## ZrTi4N6 (#63), (130)-oriented surface
DFT-r2SCAN results
workfunction: 3.10 eV

## NaHf4N5 (Immm), (010) surface
DFT-r2SCAN results
workfunction: 1.84 eV

## Hf11N12 (#2), (2-30)-oriented surface
DFT-PBEsol results
workfunction: 2.36 eV

## Y2RhSi2 (C2/m), (010) surface
r²SCAN+rVV10 results
workfunction: 3.86 eV

## LaNiGe2 (Cmcm), (001) surface, no spin
DFT-r2SCAN results
workfunction: 3.82 eV

## La2Pd3Ga2 (#63), (010)-oriented surface
DFT-r2SCAN results
workfunction: 3.64 eV

## Ti4Pb (#87), (121)-oriented surface
DFT-r2SCAN results
workfunction: 4.21 eV

## LiDy2Ir2 (#71), (211)-oriented surface
DFT-r2SCAN results
workfunction: 3.14 eV

## CaIrGe2 (#71), (105)-oriented surface
DFT-r2SCAN results
workfunction: 3.37 eV

## Mn3Pd5Sn2 (#166), (0001)-oriented surface
DFT-r2SCAN results
workfunction: 3.85 eV

## Hf3Bi2Sb (Cmcm), (041) surface
r²SCAN+rVV10 results
workfunction: 4.16 eV

## Zr6CN2 (#162), (0001)-oriented surface
DFT-r2SCAN results
workfunction: 4.02 eV

## TaFeP (#62), (210)-oriented surface, spin-unpolarized
DFT-r2SCAN results
workfunction: 4.37 eV

## LuPt2Cu3 (P6/mmm), (20-21) surface
r²SCAN+rVV10 results
workfunction: 4.26 eV

## Nb5Si4 (#92), (110)-oriented surface
DFT-r2SCAN results
workfunction: 4.55 eV

## ScPd3Sn (#63), (100)-oriented surface
DFT-r2SCAN results
workfunction: 4.31 eV